Computed values

With mTASK, we obtain for Hg2PtCu3 in P-3m1 a density of states within about 0.2 eV of the Fermi energy of 0.287 states/eV per atom.
Calculations on Hf4RuAlC2 in P-6m2 with r2SCAN+SOC yield a density of states within about 0.2 eV of the Fermi energy of 0.501 states/eV per atom.
Calculations on Mg2LaAs2 in P-3m1 with AM05 yield a density of states within about 0.2 eV of the Fermi energy of 0.379 states/eV per atom.
Calculations on Fe5S4 in I4/m with r2SCAN+rVV10 yield a density of states within about 0.2 eV of the Fermi energy of 0.583 states/eV per atom, a near-E_F spin polarization of -18.22 % and a highest spin magnetic moment among all atomic sites of 3.247 μ_B.
Calculations on Y3RuAl3Sn2 in P-62m with LDA yield a density of states within about 0.2 eV of the Fermi energy of 0.398 states/eV per atom.
With PBEsol, we obtain for VMnGa in I4mm (uniaxial strain ε = -0.75% along [001]) a density of states within about 0.2 eV of the Fermi energy of 1.049 states/eV per atom, a ⟨v_F⟩ of 2.092 10⁵ m/s, an elastic strain energy of 0.447 meV/atom and a stress along the uniaxial loading direction (positive for tension) of -1.508 GPa.
With PBEsol, we obtain for Hf2Zr4B3C in C2 a density of states within about 0.2 eV of the Fermi energy of 0.615 states/eV per atom.
With MGGAC, we obtain for GdFe2Si2 in I4/mmm a density of states within about 0.2 eV of the Fermi energy of 0.899 states/eV per atom, a near-E_F spin polarization of -45.27 % and a highest spin magnetic moment among all atomic sites of 6.866 μ_B.
Calculations on Zr4N in Cmmm with LDA yield a density of states within about 0.2 eV of the Fermi energy of 0.758 states/eV per atom.
With PBEsol, we obtain for WMoRu5Ag in Amm2 a density of states within about 0.2 eV of the Fermi energy of 0.780 states/eV per atom, an arithmetic mean of the Voigt and Reuss shear moduli of 156.0 GPa, a polycrystalline Young's modulus (Hill) of 399.1 GPa, a VRH Poisson's ratio of 0.279, a speed of sound (longitudinal, polycrystalline) of 6.227 km s⁻¹ and an isotropic aggregate V_S of 3.446 km s⁻¹.
With r2SCAN+rVV10, we obtain for Heusler Co2MnSb in Fm-3m (at 3 GPa) a density of states within about 0.2 eV of the Fermi energy of 0.191 states/eV per atom, a ⟨v_F⟩ of 8.353 10⁵ m/s, a near-E_F spin polarization of 99.92 % and a highest spin magnetic moment among all atomic sites of 3.622 μ_B.
Calculations on Au3Cu in P4/mmm with PBEsol yield a density of states within about 0.2 eV of the Fermi energy of 0.266 states/eV per atom.